Simulation summary

Q: What does r²SCAN give for Na2CdSnS4 [#82]?
A: The atomic volume is 27 Å3/atom.

Task: estimate the r²SCAN result for cubic perovskite BaCeO3.
Answer: enthalpy of formation -3.4 eV/atom
As measured, BaCeO3 (Pnma) has a formation enthalpy of -1686.5 kJ/mol (298.15 K, calorimetry).

Task: estimate the r2SCANh result for Ca2LaH7 [Imm2].
Answer: net spin moment 0.0 μB/atom

Q: What does r²SCAN give for BaRu2P2 [#139]?
A: The shear modulus μ is 52 GPa and the modulus of elasticity is 133 GPa.

Task: estimate the r²SCAN result for Ba2PbBiO6 [#148].
Answer: enthalpy of formation -2.0 eV/atom

Q: What does HSE give for MoPO4 [#63]?
A: The enthalpy of formation is -2.1 eV/atom.

Q: What does r²SCAN give for CsRbZnBrCl3 [Pnma]?
A: The mass density is 3.38 g/cm3, the formation energy with respect to competing phases is -4 meV/atom and the crystal binding energy relative to isolated atoms is 3.05 eV/atom.

Q: What does r2SCAN+D4 give for Zr3Te4I4 [#156]?
A: The enthalpy of formation is -1.0 eV/atom.

Q: What does GGA-PBE give for OsAl2 [#180] (non-spin-polarized)?
A: The computed energy gap is 0.3 eV.

Task: estimate the HSE result for Ho3ScS6 [#146] (remark: 4f levels left out).
Answer: computed smallest direct gap 3.38 eV

Task: estimate the r²SCAN result for Tl4WO5 [#41].
Answer: enthalpy of formation -1.4 eV/atom

Task: estimate the r2SCAN+U result for LiVPO4 [#63].
Answer: atomic volume 10 Å3/atom

Q: What does HSEsol give for Rb2PtBrCl3 [#38]?
A: The enthalpy of formation is -1.5 eV/atom.

Task: estimate the GGA-PBEsol result for Cu(NO3)2 [#15].
Answer: W (frontier d-orbital bandwidth) 1.33 eV, dominant hopping parameter t for the frontier d bands 0.158 eV and energy spread of the frontier d-orbital levels 0.00 eV

Task: estimate the GGA-PBE result for Na2B2S5 [#63].
Answer: mass density 1.60 g/cm3 and crystal binding energy relative to isolated atoms 4.04 eV/atom

Q: What does r²SCAN give for Ta2MoOs [#225]?
A: The atomic volume is 16 Å3/atom.